Simulation summary

Task: estimate the MACE-MPA-0 (machine-learned potential) result for BiSb3Se5S [Pm, no. 6] (remark: doubtful: it includes the strain energy of another functional's geometry).
Answer: formation enthalpy -0.28 eV atom⁻¹

Task: estimate the SevenNet-l3i5 (machine-learned potential) result for ferroelectric orthorhombic ZrO2.
Answer: formation enthalpy -3.32 eV atom⁻¹
Experiment gives ZrO2 (monoclinic, P21/c) a formation enthalpy of -1100.6 kJ/mol (298 K).

Task: estimate the r²SCAN result for LuRuB4 [Pbam].
Answer: formation enthalpy -0.70 eV atom⁻¹

Q: What does optB88-vdW give for NaLiTa2O6 [R3] (remark: doubtful: it includes the strain energy of another functional's geometry)?
A: The formation enthalpy is -3.01 eV atom⁻¹.

Q: What does rev-vdW-DF2 give for a 2D slab of Sn2SSe3 [Pc, no. 7] (1 monolayer)?
A: The formation enthalpy is -0.30 eV atom⁻¹.

Q: What does MACE-MPA-0 (machine-learned potential) give for Ga2TiHfAs2 [C2, no. 5]?
A: The formation enthalpy is -0.50 eV atom⁻¹.

Q: What does PET-OMat-S (machine-learned potential) give for AlSc2Y2PN4 [Imm2, no. 44]?
A: The formation enthalpy is -1.41 eV atom⁻¹.

Task: estimate the PW91 result for AlGaAs2 [Cm, no. 8] (remark: doubtful: it includes the strain energy of another functional's geometry).
Answer: formation enthalpy -0.44 eV atom⁻¹